Computed values

| Formula | System | Theory | Remark | Result |
|---|---|---|---|---|
| H transfer from adsorbed CpH to the Si-terminated CoSi$_2$(111) surface to leave adsorbed Cp | - | rev-vdW-DF2 | - | TS C···H distance (bond cleavage) 1.36 Å; ν$_{imag}$ of the transition state (magnitude, slab frozen) 791 cm⁻¹; net Bader charge of the adsorbate at the transition state -0.34 e; ZPVE correction to the forward barrier height -0.19 eV |
| c-[CH(O)CHCHCHCHCH]* + O* → c-[CCHCHCH(O)CHCH]* + OH* on Mo(110) | - | rev-vdW-DF2 | - | TS C···H distance (bond cleavage) 1.63 Å; H-O bond length in the transition state (forming bond) 1.14 Å; ν$_{imag}$ of the transition state (magnitude, slab frozen) 939 cm⁻¹; net Bader charge of the adsorbate at the transition state -2.52 e; ZPVE correction to the forward barrier height -0.11 eV |
| loss of one H atom from adsorbed CH$_3$CH$_2$C to the Co(0001) surface, leaving CH$_3$CHC* and H* | - | rev-vdW-DF2 | - | TS C···H distance (bond cleavage) 1.56 Å; ν$_{imag}$ of the transition state (magnitude, slab frozen) 880 cm⁻¹; net Bader charge of the adsorbate at the transition state -0.54 e; ZPVE correction to the forward barrier height -0.15 eV |
| the reaction CH2NH* → CHNH* + H* on N/Ti-terminated TiN(100) | - | rev-vdW-DF2 | - | TS C···H distance (bond cleavage) 1.80 Å; ν$_{imag}$ of the transition state (magnitude, slab frozen) 505 cm⁻¹; net Bader charge of the adsorbate at the transition state -0.33 e; ZPVE correction to the forward barrier height -0.11 eV |
| conversion of adsorbed CCHCHCHC and adsorbed oxygen into adsorbed CCHCCHC and adsorbed OH on Ru(0001) | - | rev-vdW-DF2 | the barrier may be too low, as DFT didn't follow the whole path | TS C···H distance (bond cleavage) 1.80 Å; H-O bond length in the transition state (forming bond) 1.06 Å; ν$_{imag}$ of the transition state (magnitude, slab frozen) 46 cm⁻¹; net Bader charge of the adsorbate at the transition state -1.70 e; ZPVE correction to the forward barrier height -0.15 eV |
| reaction tmm* → CH2C(CH)CH2* + H* on N-terminated ε-TaN(10-11) | tmm: trimethylenemethane | rev-vdW-DF2 | - | TS C···H distance (bond cleavage) 1.57 Å; ν$_{imag}$ of the transition state (magnitude, slab frozen) 1280 cm⁻¹; net Bader charge of the adsorbate at the transition state -0.92 e; ZPVE correction to the forward barrier height -0.15 eV |
| loss of one H atom from adsorbed CH$_3$CH$_2$CH$_2$CH to the W(110) surface, leaving CH$_3$CH$_2$CH$_2$C* and H* | - | rev-vdW-DF2 | - | TS C···H distance (bond cleavage) 1.43 Å; ν$_{imag}$ of the transition state (magnitude, slab frozen) 684 cm⁻¹; net Bader charge of the adsorbate at the transition state -0.94 e; ZPVE correction to the forward barrier height -0.06 eV |
| reaction NiCp(NO)* → Ni(cyclo[CCHCHCHCH])(NO)* + H* on Si-terminated NiSi2(111) | - | rev-vdW-DF2 | the barrier may be too low, as DFT didn't follow the whole path | TS C···H distance (bond cleavage) 1.48 Å; ν$_{imag}$ of the transition state (magnitude, slab frozen) 666 cm⁻¹; net Bader charge of the adsorbate at the transition state -2.20 e; ZPVE correction to the forward barrier height -0.19 eV |
| reaction Ir(EtCp)(cod)* → Ir(cyclo[C(CHCH3)CHCHCHCH])(cod)* + H* on Ir(111) | cod: 1,5-cyclooctadiene | rev-vdW-DF2 | - | TS C···H distance (bond cleavage) 1.53 Å; ν$_{imag}$ of the transition state (magnitude, slab frozen) 829 cm⁻¹; net Bader charge of the adsorbate at the transition state 0.33 e; ZPVE correction to the forward barrier height -0.23 eV |
| splitting of adsorbed CH$_3$C(CH$_3$)N into adsorbed CH$_3$C(CH$_2$)N and one hydrogen adatom on the silicon-terminated (10$\bar{1}$1) plane of hexagonal MoSi$_2$ | - | rev-vdW-DF2 | - | TS C···H distance (bond cleavage) 1.76 Å; ν$_{imag}$ of the transition state (magnitude, slab frozen) 769 cm⁻¹; net Bader charge of the adsorbate at the transition state -1.39 e; ZPVE correction to the forward barrier height -0.16 eV |
| the reaction CH3CHC* → CH2CHC* + H* on Ni-terminated δ-Ni2Si(100) (axes b < a < c) | - | rev-vdW-DF2 | - | TS C···H distance (bond cleavage) 1.74 Å; ν$_{imag}$ of the transition state (magnitude, slab frozen) 721 cm⁻¹; net Bader charge of the adsorbate at the transition state -1.03 e; ZPVE correction to the forward barrier height -0.13 eV |
| loss of one H atom from adsorbed CH$_3$N(CH$_2$)NH$_2$ to the Ni(111) surface, leaving CH$_3$N(CH)NH$_2$* and H* | - | rev-vdW-DF2 | - | TS C···H distance (bond cleavage) 1.66 Å; ν$_{imag}$ of the transition state (magnitude, slab frozen) 875 cm⁻¹; net Bader charge of the adsorbate at the transition state -0.25 e; ZPVE correction to the forward barrier height -0.16 eV |